Computed values

We ran HSEsol on rhombohedral ScAsO₃ (R3m) and found that its computed minimum vertical gap between the valence and conduction bands is 5.77 eV, its ρ is 3.94 g cm⁻³ and its signed distance to the hull of all other phases (positive above) is 38 meV/atom.
When orthorhombic TbPt₂CuGa₂ (201) (Cmmm) is calculated with r²SCAN, the E_vac − E_F is 4.29 eV.
We ran r2SCAN+rVV10 on double perovskite Ba₂MgTeO₆ (110) and found that its surface energy is 1.46 J m-2.
We ran r²SCAN on monoclinic Ca₂YSbO₆ (111̄) (P2₁/c) and found that its surface energy is 1.33 J m-2.
We ran r2SCAN+rVV10 on orthorhombic Li₄Ce₃Ge₄ (Immm) and found that its computed E_g is 0.00 eV.
When monoclinic Sc₃Te₂S (C2/m) is calculated with r2SCAN+rVV10, the elongation ratio of the Wulff shape is 1.04, the degree of flatness of the equilibrium particle shape is 1.07, the percentage area of the main crystallographic form in the equilibrium habit is 56 %, the Wulff-shape surface energy Σγ_hkl A_hkl/ΣA_hkl is 0.67 J m-2, the formation energy ΔE_f for a 5 nm crystallite is -1.441 eV atom⁻¹ and the sphericity of the equilibrium crystal shape is 0.84.
When hexagonal BaSr₂In₆O₁₂ (P6̄) is calculated with HSE, the computed minimum vertical gap between the valence and conduction bands is 3.61 eV, the computed SOC-corrected band gap is 3.50 eV, the ρ is 6.95 g cm⁻³ and the signed distance to the hull of all other phases (positive above) is 23 meV/atom.
When rhombohedral ordered Ga₀.₂Al₀.₈Sb (R3m) is calculated with r2SCAN+rVV10, the donor level depth E_C − E_D (hydrogenic model) is 10.5 meV, the a_B* of a hydrogen-like donor is 54.7 Å and the effective static dielectric constant seen by a point charge is 12.3.
We ran r²SCAN on orthorhombic Sc₇Hf₁₆TiN₁₆ (Fmmm) and found that its magnetization M is 0.00 μ_B/atom.
When rhombohedral ZnAlSbTe (R3m) (element: Al) is calculated with BSE on r2SCAN, the Bethe-Salpeter exciton binding energy E_b of the first Al 1s absorption peak is 0.0 eV and the Al K-edge linear dichroism is 0.19 Mb.
We ran r2SCAN+rVV10 on In2O(PO4) (P-1) and found that its E_form is -2.15 eV atom⁻¹.
When Ga7Ti8SbF48 (P-1) is calculated with r2SCAN+U, the mean atomic volume is 12.8 Å³/atom.
We ran r2SCAN+rVV10 on trigonal Ga₂S₃ (P3̄m1) and found that its exfoliation energy is 18.2 meV/Å².
When orthorhombic Cs₂CaTe₂ (Ibam) is calculated with r²SCAN (remark: no self-trapped carrier was found), the self-trapping energy of the electron polaron is 0.00 eV and the electron self-trapping energy at a metal or metalloid site is 0.00 eV.
When the (100) surface of Ca3IrZn2 (Pnma) is calculated with GGA-PBEsol, the surface energy is 0.69 J m-2.
We ran r²SCAN on cubic Ca₇ScF₁₆ (Fm3̄m) and found that its G-modulus is 43 GPa and its elastic modulus is 112 GPa.
When monoclinic Hf₂Ni₃Cu₄ (110) (C2/m) (spin-restricted) is calculated with r²SCAN, the surface energy is 2.26 J m-2.
When rhombohedral KSmSe₂ (R3̄m) is calculated with r2SCAN+rVV10 (remark: 4f moments left out), the magnetization M is 0.00 μ_B/atom.
We ran r2SCAN+rVV10 on monoclinic SrPd₂Bi₂ (P2₁/m) and found that its elongation ratio of the Wulff shape is 1.03, its degree of flatness of the equilibrium particle shape is 1.05, its percentage area of the main crystallographic form in the equilibrium habit is 22 %, its Wulff-shape surface energy Σγ_hkl A_hkl/ΣA_hkl is 0.809 J m-2, its formation energy ΔE_f for a 5 nm crystallite is -0.476 eV atom⁻¹ and its sphericity of the equilibrium crystal shape is 0.95.
We ran r2SCAN+rVV10 on a neutral B vacancy in calcite-type InBO3 (R-3c) and found that its ΔM_tot per vacancy is 1 Bohr magnetons.
When tetragonal CePt₂Si₂ (P4/nmm) is calculated with r²SCAN, the E_form is -1.18 eV atom⁻¹.
We ran r²SCAN on the (11-24) surface of CaAcAl (P63/mmc) and found that its surface energy is 0.87 J m-2.
We ran r2SCAN+rVV10 on monoclinic Zn₂Sn₂As₃P (C2) and found that its G-modulus is 38 GPa and its elastic modulus is 95 GPa.
When the (001) surface of Tl2MnCl4 (P21/m) is calculated with r2SCAN+rVV10, the surface energy is 0.22 J m-2.